Simulation summary

r2SCAN meta-GGA run on SrGeN2 (#122) finished: strongest Raman line = 489 cm-1, strongest Raman line percent of area = 58, strongest Raman line efficiency = 300 ×10⁻⁹ per cm per sr, total Raman efficiency = 510 ×10⁻⁹ per cm per sr, mean electronic permittivity = 5.27